Simulation summary

* α-aluminum oxide, La_Al-La_Al, charge +1, spin 1/2, about C1 symmetry, nucleus: Al with 6 O at 1.85 to 1.99 Å, 1.87 Å from the atom with the most spin: PBEsol on HSE06 geometries e²qQ/h of ²⁷Al 2.66 MHz, N↑ − N↓ in the atom's Voronoi cell -0.003 electrons